| formula | case | method | remark | energy barrier to migrate 10 Å from the most stable site [eV] |
|---|---|---|---|---|
| extra In atom in OSG (SiCOH) with a methyl group on every Si | charge state +1, averaged over cells | r²SCAN+rVV10 on r²SCAN geometries | not checked against measurements; the glass is a bond-switching model | 0.88 |
| added Mg atom in a-Zr2Al2O7 | charge state +2, averaged over cells | PBEsol on r²SCAN geometries | not checked against measurements; a learned potential made the glass | 2.46 |
| an extra Zn atom in amorphous SiO2 of low density | charge 0, mean over cells | r2SCAN meta-GGA | not checked against measurements; the glass is a bond-switching model | 0.30 |
| an extra Na atom in amorphous SiO2 with one OH group to six Si | charge +1, mean over cells | r2SCAN meta-GGA | not checked against measurements; the glass is a bond-switching model | 0.60 |